Compound, Space group, Method, Result, lab value
orthorhombic Sr3Mg2Zn9 intermetallic, "Immm, orthorhombic", DFT (r2SCAN), average Sr Bader charge 1.30 e; average Mg Bader charge 1.42 e; average Zn Bader charge -0.75 e, -
MgMnO(AsO4), P212121, r2SCAN+U, elastic constant C11 122 GPa; elastic constant C12 24.3 GPa; elastic constant C13 62.8 GPa; elastic constant C22 71.0 GPa; elastic constant C23 55.6 GPa; elastic constant C33 135 GPa, -
trigonal barium calcium magnesium bromide (BaCaMgBr6), "P-31c, trigonal", r2SCAN + SOC, valence-band spin splitting Δ_v 0.00 meV; valence-band spin-splitting coefficient α 0.00 eV Å; conduction-band spin splitting Δ_c 0.00 meV; SOC-induced spin-splitting parameter α (conduction band) 0.00 eV Å, -
tetragonal TaNb2Ru intermetallic, "P4/mmm, tetragonal", DFT (r2SCAN), σ_abs/V for a small spherical nanoparticle in water at λ = 400–700 nm 11 μm²/μm³; σ_abs/V for a small spherical nanoparticle in water at λ = 700–1350 nm 3.5 μm²/μm³, -
orthorhombic La2GeSi2, "Cmcm, orthorhombic", DFT (r2SCAN), net magnetization 0.08 μB/atom, -
rhombohedral ordered Mg0.5Hg0.5O, "R-3m, rhombohedral", r2SCAN shifted to the HSE06 gap, long-wavelength refractive index 2.21; ε_∞ 4.86; n(589 nm) 2.30; Δn (long-wavelength limit) 0.374; Δn at 589 nm 0.419; Abbe value 17, -
Cd2GeSe4, I-4, r2SCAN+rVV10, volume 26.4 A^3/atom, -
double perovskite Eu2HoTaO6, -, DFT (r2SCAN), elastic constant C44 77.6 GPa; elastic constant C55 68.9 GPa; elastic constant C66 91.2 GPa; elastic constant C15 -2.9 GPa; elastic constant C25 7.8 GPa; elastic constant C35 -9.4 GPa, -
triclinic C14H23NO2, "P-1, triclinic", r2SCAN+rVV10, m_h* (∥ a) 1.9 mₑ, -
CaSO4·2H2O, C2/c, r2SCAN+rVV10, K/μ 2.69; P-wave velocity V_P 5.67 km/s; transverse acoustic velocity 2.83 km/s; Debye-averaged speed of sound 3.17 km/s; Debye temperature 439 K; κ_min 1.4 W/m·K, "longitudinal speed of sound 5.8 km/s (gypsum), transverse speed of sound 2.37 km/s (gypsum, polycrystal, 293 K)"
monoclinic cesium yttrium neptunium telluride (Cs3Y2NpTe6), "C2/m, monoclinic", r2SCAN+rVV10, volume 39.6 A^3/atom, -
tetragonal potassium osmium oxide (KOsO4), "I4_1/a, tetragonal", DFT (r2SCAN), electron effective mass 5.70 mₑ, -
tetragonal zirconium palladium germanide (Zr2PdGe2), "P4/mbm, tetragonal", DFT (r2SCAN), plasma frequency ω_p 2.51 eV; rms band velocity at the Fermi level 2.63 ×10⁵ m/s; bulk resistivity × electron mean free path 25.2 ×10⁻¹⁶ Ω m²; lowest Drude plasma frequency 2.39 eV; plasma frequency along the direction where it is highest 2.56 eV; electrical resistivity times electron mean free path (ρ·λ) for transport along the best axis 24.9 ×10⁻¹⁶ Ω m², -
rhombohedral thallium actinium chloride (TlAcCl), "R-3m, rhombohedral", hybrid DFT (HSE06), "calculated lowest direct bandgap 1.08 eV; calculated E_g^SOC 0.76 eV; calculated direct gap E_g,dir with spin-orbit coupling included 0.78 eV", -
orthorhombic potassium indium tin chloride (K2InSn2Cl7), "Imm2, orthorhombic", r2SCAN+rVV10, m_h* (∥ a) 0.23 mₑ; effective mass of holes in the c direction 0.91 mₑ, -
CaHfO3, R-3c, DFT (r2SCAN), first-order pressure coefficient of the electronic gap 0.1 meV/GPa; calculated derivative of the band gap with respect to ln V -0.02 eV; calculated direct-gap volume deformation potential a_V -0.02 eV; K 172 GPa, -